DFT results

wz-Al0.75Sc0.25N with Si and compensating vacancies on 12.5% and 4.17% of the cation lattice sites, respectively, stress-free, Al28Sc12Si6N48 SQS supercell, one configuration, monodomain by DFT-HSE06 (remark: not checked against measurements) → elastic constant C11 314 GPa, elastic constant C12 141 GPa, elastic constant C13 115 GPa, elastic constant C33 246 GPa, elastic constant C44 106 GPa
reactant complex of the gas-phase ligand exchange Ru(EtCp)(dmpd) + AlH3 → RuH(EtCp) + AlH2(dmpd), singlet; dmpd: 2,4-dimethylpentadienyl by ωB97X-D3(BJ) → Al-C bond distance (bond that forms during the reaction) 2.72 Å, Al-C MBO (bond formed on reaction) 0.23
OH-terminated amorphous Al2O3 (7.2 OH nm⁻²), octylphosphonic acid adsorbed, 2.22 nm² surface unit cell by transition-state theory on rev-vdW-DF2//r2SCAN+rVV10 (remark: not checked against measurements; includes a surface proton's move; one patch of a glass that a learned potential made; the slab has a lower form) → Arrhenius E_des for intact molecular desorption at 250 °C 2.61 eV, log10 of the molecular desorption rate constant in s⁻¹ at 150 °C -8.4, log10 of the molecular desorption rate constant in s⁻¹ at 250 °C -2.5, log10 of the molecular desorption rate constant in s⁻¹ at 350 °C 1.6, log10 of the molecular desorption rate constant in s⁻¹ at 450 °C 4.5
wz-Zn0.67Mg0.33O with Sc and compensating vacancies on 4.17% and 2.08% of the cation lattice sites, respectively, unstressed, disorder represented by a single Zn29Mg16Sc2O48 quasirandom cell by r2SCAN+rVV10 → effective CN of Zn 4.0, average length of bonds to Zn 1.970 Å, effective CN of Mg 4.0, average length of bonds to Mg 1.966 Å, effective CN of Sc 4.1, average length of bonds to Sc 2.013 Å
a-SiC:H (42 at.% H, Si40C44H60), reaction Si-CH3 + NH3 → Si-NH2 + CH4 of one molecule with one Si-CH3 bond, at one 1.86 Å bond picked for a low product, with the attacked Si bonded to 4 C, and the leaving C to 3 H and 1 Si at angles of 107°, 113° and 114° to the bond by r2SCAN on r2SCAN+rVV10 geometries (remark: not checked against measurements; the glass is a bond-switching model) → energy of the molecular precursor state relative to the gas-phase molecule plus the empty glass 0.64 eV
clean C54-TiSi2(001) surface, bis(cyclopentadienyl)ruthenium adsorbed, 1.57 nm² surface unit cell by transition-state theory on r2SCAN+rVV10 (remark: not checked against measurements; includes a rearrangement of the surface; the adsorbed molecule has a nearly broken bond; the slab has a lower form) → Arrhenius E_des for intact molecular desorption at 250 °C 2.20 eV, log10(A_des / s⁻¹) for molecular desorption at 250 °C 16.8, log10 of the molecular desorption rate constant in s⁻¹ at 150 °C -9.5, log10 of the molecular desorption rate constant in s⁻¹ at 250 °C -4.4, log10 of the molecular desorption rate constant in s⁻¹ at 350 °C -1.0, log10 of the molecular desorption rate constant in s⁻¹ at 450 °C 1.4
gas-phase ion-pair formation e⁻ + GeCl3(dmp) → GeCl3⁻ + dmp⁺ (rearranged) + e⁻, dmp: 3-dimethylaminopropyl by r2SCAN-D4//ωB97X-D3(BJ) (remark: not checked against measurements) → thermochemical threshold at 0 K 4.49 eV
bare W(100), one impact of a neutral 15 eV He atom, incident along the normal, on a line that passes 0.42 Å from W at the top and 1.76 Å from W 1.5 Å below the top, slab at 0 K, depths below the host's highest atom, negative above it by r2SCAN molecular dynamics (remark: one trajectory, not a mean) → projectile depth position (t = 0.5 fs) -3.47 Å, projectile depth position (t = 2.9 fs) -2.82 Å, projectile depth position (t = 5.3 fs) -2.17 Å, projectile depth position (t = 7.8 fs) -1.52 Å, projectile depth position (t = 10.5 fs) -1.01 Å, projectile depth position (t = 11.9 fs) -1.04 Å
4H-SiC(0001) with a single hydrogen atom chemisorbed on each first-layer Si atom, etch step (*C)2SiF2 + HF(g) → (*C)SiF3 + *CH (HF breaking the Si-C back bond; once the site has reacted with 1 HF), 0.98 nm² supercell by r2SCAN+rVV10 (remark: this method missed its lab check on barriers; on the hexagonally stacked one of this polytype's two terraces) → E(TS) − E(adsorbed reactants) 2.04 eV, ΔE‡ measured from the separated reactants 1.83 eV
low-density amorphous InGaZnO4 (5.24 g/cm³), O atom (bonded to 1 In and 2 Ga; 3.10 Å from the defect) at an O vacancy (charge 0; the missing O was bonded to 2 Ga and 1 Zn; nearest metals Ga at 1.5 Å, Ga at 1.6 Å, Zn at 1.9 Å, Zn at 3.1 Å and Ga at 3.7 Å) by LAK on r2SCAN geometries (remark: such values missed their lab check; a learned potential made the glass) → ¹⁷O NMR quadrupolar coupling parameter C_Q 5.47 MHz
HCl* → Cl* + H* on Cl-precovered Mo(110) (5.3 Cl atoms/nm²), 1.12 nm² surface supercell by optB88-vdW//rev-vdW-DF2 (remark: the same calculation in rev-vdW-DF2 missed its lab check on clean surfaces' barriers; the layer rearranges into a higher form than its reference, and a lower one may exist; the saddle is mainly another motion than the bond's breaking) → reverse barrier referenced to the products adsorbed separately 2.06 eV
rutile phase of TiO2, film orientation: (111), strain: 50% of full match to RuO2, space group: C2/m, axes: ideal rutile cell with a ≤ b, single domain, temperature: 0 K, fixed strain by DFT (LDA) (remark: the same calculation in r2SCAN+rVV10 missed its lab check; its symmetry isn't settled; undoped rutile TiO2 comes out much too soft) → relative permittivity normal to the film between −1 and +1 MV/cm 245, P(1 MV/cm) − P(0) along the film normal 21.59 μC/cm2, electrostatic energy density stored at 1 MV/cm along the film normal 8.92 J/cm³